Simulation summary

Formula	Symmetry	Method	Result
Ba2SrAu	P4/mmm	r²SCAN+SOC	enthalpy of formation -0.40 eV per atom
Zr8LiPdAg2 intermetallic	I4/mmm	WC	N(E) within ~0.4 eV of EF 0.771 states/eV per atom